Simulation summary

r2SCAN meta-GGA gives Sc6WO12 [R-3, No. 148] a formation enthalpy of -3.57 eV atom⁻¹. As measured, it has a formation enthalpy of -6577.2 kJ/mol, or -3.5878 eV/atom.